monoclinic Ca1 Ga4 O7 (#15) by r2SCAN -> E$_f$ -2.31 eV per atom
cubic Co1 Pt3 (#221) by Meep, on r2SCAN+rVV10 -> ER of the wire-grid polarizer (WGP) at 365 nm 27.8 dB, transmittance of the wire-grid polariser at a wavelength of 365 nm 71 %
MgSc2S4 (Fd-3m) by Boltzmann equation in r2SCAN -> coherence fraction κ$_C$/(κ$_P$ + κ$_C$) at room temperature from r2SCAN BTE calculations 4.43 %, ratio of maximum to minimum directional lattice thermal conductivity at room temperature from the Boltzmann transport equation with the r2SCAN functional 1.00, lowest directional κ$_L$ at room temperature (r2SCAN, phonon BTE) 10.37 W m-1 K-1, r2SCAN Boltzmann-equation mean phonon linewidth relative to frequency at room temperature 1.10 %, average lattice thermal conductivity at room temperature (r2SCAN) 10.4 W m-1 K-1
tetragonal Ca3 Fe2 Hf2 O12 Si1 (#142) by r2SCAN+U -> cell volume per atom 12.5 Å³ per atom